compound	symmetry	system	functional	remark	result
Ag₂ClF₂	Fddd	(001) surface plane, 9.5 Å film	HSE06	-	density of states within about 0.2 eV of the Fermi energy 0.479 states/eV per atom
hafnium titanium germanide (HfTiGe)	P6̄2m	-	BEEF-vdW	-	density of states within about 0.2 eV of the Fermi energy 0.541 states/eV per atom
MnFe2Co8Ni	Cmm2	(010) surface, 15.7 Å film	HSE06	-	density of states within about 0.2 eV of the Fermi energy 0.290 states/eV per atom; spin polarization near EF -27.82 %; largest local spin magnetic moment μ_spin 3.786 Bohr magnetons
tantalum vanadium molybdenum carbide (TaVMoC₂)	R3m	(112̄0) surface plane, 7.6 Å film	r2SCAN+SOC	-	density of states within about 0.2 eV of the Fermi energy 0.658 states/eV per atom
intermetallic RhCo₂Ni	I4/mmm	(100) surface plane, 3.6 Å film	PBEsol	doubtful: two programs disagree under PBEsol	density of states within about 0.2 eV of the Fermi energy 1.217 states/eV per atom
titanium silicide (Ti₅Si)	Cmmm	(100) surface plane, 3.9 Å film	PBEsol	-	density of states within about 0.2 eV of the Fermi energy 1.458 states/eV per atom
strontium silver aluminum silicide (SrAgAl₂Si)	Imm2	(100) surface plane, 6.3 Å film	PBEsol	doubtful	density of states within about 0.2 eV of the Fermi energy 0.615 states/eV per atom
niobium vanadium boride (NbVB)	I4/mmm	(001) surface plane, 6.5 Å film	WC	-	density of states within about 0.2 eV of the Fermi energy 0.715 states/eV per atom